Calculated properties

[r2SCAN meta-GGA] NbN (niobium nitride) [P-6m2], Ge diffusion by exchange with a vacancy, replacing nitrogen, with a nitrogen-site vacancy as its partner (remark: not checked against measurements; a structure wasn't relaxed in its final electronic state): binding energy of the solute–vacancy pair (positive values mean binding) = 0.39 eV
[DFT (PBEsol)] α-quartz SiO2(0001) with 9.7 geminal silanols per nm², band of the symmetric Hf-Cl stretch of Cl bonded to Hf (one mode per cell) at the reacting site after the step O-H* + HfCl4 → O-HfCl3* + HCl, 1.4 nm² cell (remark: not checked against measurements; the product may have lower forms; less sure, as it couples to atoms that were held; rough, from few k-points): integrated IR absorption intensity per cell, summed over both in-plane polarisations = 30 km/mol
[LAK on r²SCAN geometries] amorphous In-Ga-Zn-O (In:Ga:Zn = 5:1:3), In atom (bonded to 5 O; to 6 O without the defect; 2.66 Å from the defect) at interstitial H (charge -1; as a hydroxyl; nearest metals In at 2.5 Å, In at 2.5 Å, Zn at 2.5 Å, In at 2.6 Å and In at 2.7 Å) (remark: such values missed their lab check, which had only other elements; a learned potential made the glass; it may ionize in a larger cell; metals trap two of the electrons, and in HSE06 such forms are almost never as stable as charge +1; includes a lasting rearrangement of the glass): indium-115 quadrupolar coupling C_Q = -157 MHz
[PBEsol ΔSCF on r²SCAN geometries] ZnO (zinc oxide), Ag_Zn–F_O, charge 0, atom: F with 3 Zn at 2.07 to 2.09 Å and 1 Ag at 2.55 Å, part of the defect (remark: such values missed their lab check, which had only other elements): F 1s core-level binding energy shift relative to substitutional F on the O site in charge state +1 = -0.61 eV